(111) Cd3Nb surface [Pm-3m], 7.3 Å film; DFT-r2SCAN; near-Fermi-level density of states (DOS, window half-width ≈ 0.2 eV) 1.179 states/eV per atom
AlB2, (10-11) slab, about 12 Å thick; DFT-PBE; near-Fermi-level density of states (DOS, window half-width ≈ 0.2 eV) 0.109 states/eV per atom
HfB2, (11-20) film, about 8 Å thick, with Lu for the outermost Hf; DFT-PBEsol; near-Fermi-level density of states (DOS, window half-width ≈ 0.2 eV) 0.337 states/eV per atom
rhombohedral Sb [R-3m], (10-11) surface, 10.8 Å film; PBE+D3(BJ) (remark: doubtful); near-Fermi-level density of states (DOS, window half-width ≈ 0.2 eV) 0.087 states/eV per atom
D022-Ga3Ti; DFT-r2SCAN; near-Fermi-level density of states (DOS, window half-width ≈ 0.2 eV) 0.334 states/eV per atom; average Fermi velocity 5.980 10⁵ m/s
(110) fcc Co surface, 8.6 Å film; DFT-PBE; near-Fermi-level density of states (DOS, window half-width ≈ 0.2 eV) 1.100 states/eV per atom; spin polarization P close to the Fermi level -70.97 %; maximum site-projected spin moment 1.857 Bohr magnetons
MnFe2Ni3 [P2/m], (001) surface, 12.2 Å film; DFT-PBEsol; near-Fermi-level density of states (DOS, window half-width ≈ 0.2 eV) 1.049 states/eV per atom; spin polarization P close to the Fermi level -11.85 %; maximum site-projected spin moment 2.827 Bohr magnetons
(11-20) CGeSn2 surface [P3m1], 5.9 Å film; DFT-PBE (remark: doubtful); near-Fermi-level density of states (DOS, window half-width ≈ 0.2 eV) 0.281 states/eV per atom
Ag2In3, (0001) film, about 12 Å thick, with Al for the outermost In; WC (remark: doubtful); near-Fermi-level density of states (DOS, window half-width ≈ 0.2 eV) 0.432 states/eV per atom
MoP2 [Cmc21], (010) surface, 22.5 Å film; DFT-r2SCAN; near-Fermi-level density of states (DOS, window half-width ≈ 0.2 eV) 0.196 states/eV per atom
AsGa2N [P3m1]; rSCAN; near-Fermi-level density of states (DOS, window half-width ≈ 0.2 eV) 0.115 states/eV per atom
Cu2Pt [P-3m1]; BLYP; near-Fermi-level density of states (DOS, window half-width ≈ 0.2 eV) 0.367 states/eV per atom; average Fermi velocity 8.182 10⁵ m/s
MoReSe4 [Cm], sheet, 1 layer; PBE+D3(BJ); near-Fermi-level density of states (DOS, window half-width ≈ 0.2 eV) 0.432 states/eV per atom
(010) IrO4Ti surface [Cmmm], 12.9 Å film; DFT-PBEsol; near-Fermi-level density of states (DOS, window half-width ≈ 0.2 eV) 0.484 states/eV per atom
(100) As4LaSr2Ta surface [C2/m], 14.3 Å film; DFT-r2SCAN (remark: doubtful); near-Fermi-level density of states (DOS, window half-width ≈ 0.2 eV) 0.253 states/eV per atom
(110) Al4CuPt surface [Cmme], 4.5 Å film; DFT-PBE; near-Fermi-level density of states (DOS, window half-width ≈ 0.2 eV) 0.375 states/eV per atom